When the gas-phase ion-pair formation e⁻ + n-C3F7I → C2F5⁻ + CF2I⁺ + e⁻ (parent molecule: heptafluoro-1-iodopropane) is calculated with PBE0-D3(BJ)//ωB97X-D3(BJ) (remark: not checked against measurements), the 0 K thermochemical threshold energy is 9.94 eV.